G₀W₀@r2SCAN+U run on T′-La2CuO4 (I4/mmm), start: r²SCAN+U finished: G0W0 band gap starting from r2SCAN+U = 2.50 eV, smallest direct QP gap between same-spin bands from one-shot GW on r2SCAN+U = 2.88 eV, conduction band edge spin splitting (G0W0 on r2SCAN+U) = 0.00 eV, exchange splitting of the valence band maximum from G₀W₀ on top of r²SCAN+U = 0.00 eV
G₀W₀@r2SCAN run on TaO2 (I41/amd) finished: reduction in band dispersion at EF by G₀W₀ corrections to r²SCAN = -2 %, r2SCAN+G0W0 occupied QP bandwidth = 1.58 eV, Fermi-level renormalisation factor Z from single-shot GW on r²SCAN = 0.68